Calculations on AgPdSrSi2(100) surface (I-4m2, #119) (4.3 Å thick) with DFT (PBEsol) yield a computed bandgap energy of 0.00 eV.